DFT results

[r2SCAN] amorphous indium tantalum oxide with In:Ta = 5:1 (remark: a learned potential made the glass; not checked against measurements): average electron effective mass = 0.281 m₀, ion-clamped dielectric constant = 4.49, density = 7.25 g/cm³